According to r2SCAN with the gap of HSE06, with independent particles, tetragonal SrTiN2 (P4/nmm, no. 129) has an optical constant k of the film at 532 nm of 0.33 and a thin-film refractive index (n) at λ = 532 nm of 2.74. According to r2SCAN with the gap of HSE06, with independent particles, rhombohedral AgBiHfTiO6 (R3, no. 146) has an optical constant k of the film at 532 nm of 0.00 and a thin-film refractive index (n) at λ = 532 nm of 2.36.